Computed values

AM05 gives the vanadium tantalum niobium oxide V₂TaNbO₈ [C222] (remark: doubtful: it includes the strain energy of another functional's geometry) an energy relative to the composition-weighted average of VNbO₄ and VTaO₄ in their I4̄m2 forms of 1.781 meV per atom.